Computed values

With vdW-DF-cx, we obtain for trigonal magnesium cadmium zinc oxide Mg2CdZnO4 (P3m1) (biaxial ε∥ = -1.2%, (0001) plane) (remark: doubtful: the differences between the cells may be largely numerical noise or rounding) an electron effective mass of 0.24 electron masses.
With optPBE-vdW, we obtain for tetragonal AgSc3As2Te2 (P-4m2) (remark: doubtful) an electron effective mass of 1.65 electron masses.
With r2SCAN meta-GGA, we obtain for trigonal Pb5CdSe3Te3 (P3m1) (biaxial ε∥ = -4.5%, (11-20) plane) an electron effective mass of 0.19 electron masses.
With TASK, we obtain for orthorhombic dilithium peroxide (Cmce) (remark: doubtful) an electron effective mass of 1.78 electron masses.
With GGA-PBEsol, we obtain for tetragonal cesium palladium magnesium bromide Cs2PdMgBr6 (I4/mmm) an electron effective mass of 0.56 electron masses.
With r2SCAN+rVV10, we obtain for tetragonal Ti2Fe2Rh2GaAl (P-4m2) (remark: doubtful: the gap is so narrow that the bands may be inverted) an electron effective mass of 0.79 electron masses.
Calculations on delafossite copper indium oxide (R-3m) (+3.38% shear deformation between [0001] and [11-20]) with r2SCAN meta-GGA yield an electron effective mass of 0.51 electron masses.
With PBEsol+D3, we obtain for orthorhombic magnesium tin oxide MgSnO2 (Pmmn) an electron effective mass of 0.50 electron masses.